Calculated properties

According to r2SCAN, Fe on Ga's site next to interstitial N in wurtzite GaN in P63mc (charge 0, Cs symmetry, atom: the defect's N, with 1 N, 1 Fe and 1 Ga as neighbours) has an on-site force constant along the stiffest axis (all other atoms fixed) of 55.5 eV/Å², a middle eigenvalue of the on-site force-constant matrix with all other atoms held fixed of 27.3 eV/Å² and an on-site force constant along the softest direction (all other atoms fixed) of 2.79 eV/Å².

According to r2SCAN, a C substitutional on S neighboring a C substitutional on S in molybdenite (molybdenum disulfide) in P6$_{3}$/mmc (2H polytype, at the measured lattice, charge 0, D3h symmetry, atom: the other of the defect's two C, with 1 C and 3 Mo as neighbours) has an on-site force constant along the stiffest axis (all other atoms fixed) of 18.5 eV/Å², a middle eigenvalue of the on-site force-constant matrix with all other atoms held fixed of 18.3 eV/Å² and an on-site force constant along the softest direction (all other atoms fixed) of 15.9 eV/Å².